DFT results

compound & symmetry & system & method & result \\
\hline
cubic K$_{2}$SnWO$_{6}$ & Fm-3m & - & r2SCAN & atomic volume 13 Å^3/atom \\
SnO(SO4) & C2/c & - & r2SCAN & theoretical density 4.15 g/cc; cohesive energy 4.43 eV atom⁻¹ \\
Li3AgCl4 & P-43m & - & r2SCAN & self-trapping energy for holes 0.57 eV; STH level depth 1.31 eV \\
brucite Mg(OH)2 & P-3m1 & (0001) surface & r²SCAN+rVV10 & surface energy γ 0.3 J/m2 \\
tetragonal NaMgSb & P4/nmm & - & r²SCAN+rVV10 & formation enthalpy -0.6 eV atom⁻¹ \\
cubic strontium manganite (SrMnO$_{3}$) & Pm-3m & - & r²SCAN+U & formation enthalpy -2.5 eV atom⁻¹ \\
Na2CoIrS4 & R-3m & (0001) surface, no spin & r²SCAN+rVV10 & surface energy γ 0.8 J/m2 \\
orthorhombic ordered Zr$_{0.5}$Ti$_{0.5}$Pd & Pmmn & nonmagnetic calculation & r2SCAN & formation enthalpy -0.6 eV atom⁻¹ \\
orthorhombic CoPt$_{4}$CuAl$_{2}$ & Amm2 & - & r2SCAN & atomic volume 14 Å^3/atom \\
Na3LuBr6 & C2 & - & HSE06 & calculated electronic band gap 5.8 eV \\
trigonal Bi$_{2}$MnO$_{6}$ & P312 & - & a learned potential, harmonic, on a structure that the potential relaxed and DFT didn't & lowest Γ-point optical phonon frequency from a machine-learned potential (negative if imaginary) 92 cm-1; highest Γ-point phonon frequency without LO-TO splitting (machine-learning potential) 615 cm-1; lowest phonon frequency at cell-doubling wavevectors from a machine-learning potential (negative if imaginary) 39 cm-1; frequency of the most unstable phonon mode with a machine-learned interatomic potential (negative, or 0 if all modes are stable) 0 cm-1; upper limit of the phonon spectrum predicted by an ML potential 647 cm-1; first moment of the normalised phonon DOS from a machine-learned potential 337 cm-1 \\
B2 ZrOs & - & - & r2SCAN & theoretical density 13.33 g/cc; signed distance to the hull of all other phases (positive above) -113 meV atom⁻¹; cohesive energy 7.49 eV atom⁻¹; electronic density of states at the Fermi level N(E$_{F}$) 0.18 per eV per atom \\
Li6Sr3Ta2O11 & Pmma & - & r2SCAN & theoretical density 5.47 g/cc; signed distance to the hull of all other phases (positive above) -9 meV atom⁻¹; cohesive energy 5.63 eV atom⁻¹ \\
KNaSiH6 & F-43m & - & r2SCAN & formation enthalpy -0.2 eV atom⁻¹ \\
monoclinic VO$_{2}$(NO$_{3}$) & P2$_{1}$/m & - & HSE06 & calculated electronic band gap 3.1 eV \\
trigonal BaSi2 & P-3m1 & (10-11) surface & PBE & E$_{vac}$ − E$_{F}$ 3.1 eV \\
tetragonal Hf$_{2}$Ge$_{3}$Sb & P4mm & - & r2SCAN & calculated electronic band gap 0.0 eV \\
tetragonal ZrIr$_{2}$Si$_{2}$ & I4/mmm & - & r2SCAN & total magnetic moment per atom 0.0 μB per atom \\
tetragonal Sc$_{2}$MgZrAs$_{4}$ & I4/mmm & H in an interstitial position & BEEF-vdW & H–host binding energy for a single guest atom -1.17 eV; relaxation volume of one H interstitial 2.7 Å^3; change in total magnetic moment of the cell on adding one H atom 0.00 μ_B \\
Li3OI & Cmcm & (131) surface & r²SCAN+D4 & surface energy γ 0.1 J/m2 \\
AlSb:Si (N_Si = 10^18.5 cm⁻³, T$_{growth}$ = 525 °C, anion share = 0.2) & - & - & VASP (PBEsol) & log₁₀ of the free-hole density n$_{h}$ in cm⁻³ 18.50; log₁₀ of the concentration of compensating charges in cm⁻³ 14.79; μ − μ$_{sat}$ -0.123 eV \\
monoclinic TlGeBO$_{5}$ & C2/c & - & r2SCAN & atomic volume 10 Å^3/atom \\
orthorhombic La$_{2}$Pt$_{2}$InSnGe$_{2}$ & Pmmn & - & r2SCAN & formation enthalpy -1.0 eV atom⁻¹ \\
tetragonal MgAs$_{2}$O$_{6}$ & P4$_{2}$/mnm & - & r2SCAN & atomic volume 9 Å^3/atom \\